Calculated properties

compound; system; method; remark; (+1/0) charge transition level above the VBM of 4H-SiC [eV]
carbon interstitial (C_i) in the vicinity of the SiO2–4H-SiC(1-100) interface; 1.1 Å into the amorphous SiO2 from interface 1, bonded to 1 C + 1 O at charge +2, bonded to 1 O + 2 Si at charge -2; HISS; "one site in one model; the same calculation in HSE06 missed its lab check"; 1.88